First-principles data

When NaLiAl2Se4 in #82 is calculated with PBEsol (remark: doubtful: the cell and its end members may not have kept one structure), the ΔH_mix relative to LiAlSe2 (I-42d) and NaAlSe2 (I-42d) is 17.25 meV/atom.